DFT results

BeSnSb2 [I-42d] (spin polarization neglected) was studied in r²SCAN+rVV10, where its formation energy per atom equals 0.0 eV per atom. V3GeN [Cmcm] (spin polarization neglected) was studied in r²SCAN, where its formation energy per atom equals -0.8 eV per atom. Li2LaCu9 [R-3m] was studied in r²SCAN, where its formation energy per atom equals -0.1 eV per atom. NbW4 [I4/m] was studied in r²SCAN, where its formation energy per atom equals 0.0 eV per atom. Cu2AlBSe4 [I-4] was studied in r²SCAN+rVV10, where its formation energy per atom equals -0.5 eV per atom. Y3Ge5 [P-62c] was studied in r²SCAN, where its formation energy per atom equals -0.8 eV per atom. PrNi2GeP [P4/nmm] was studied in r²SCAN, where its formation energy per atom equals -0.8 eV per atom. Within r²SCANh, Mg16HfSn7Ge8P32 [I-4] is found to have a formation energy per atom of -0.4 eV per atom. Within r²SCAN, Sc4N2S3 [C2/m] is found to have a formation energy per atom of -2.1 eV per atom. Au2CdZn [P4/mmm] was studied in r²SCAN, where its formation energy per atom equals -0.2 eV per atom. Within r²SCAN, Pt3Te2 [P-3m1] is found to have a formation energy per atom of -0.2 eV per atom. In2SiTe [I-42d] was studied in HSE, where its formation energy per atom equals -0.1 eV per atom.